Computed values

Crystal	Symmetry	Theory	Result
TaZn2	#227	r2SCAN+rVV10	mass per unit volume 12.00 g/cm^3; formation energy ΔEcp relative to the most competing phases -38 meV atom⁻¹; cohesive energy of the solid 4.07 eV per atom; D(EF) 0.37 per eV per atom
ordered Sn0.625Ge0.125Si0.25	#82	r2SCAN meta-GGA	magnetic moment 0.0 Bohr magnetons per atom
KAuH3	#65	r2SCAN+rVV10	shear elastic modulus 11 GPa; elastic modulus 29 GPa
NaY2RuIrH12	#160	r2SCAN meta-GGA	formation energy -0.6 eV per atom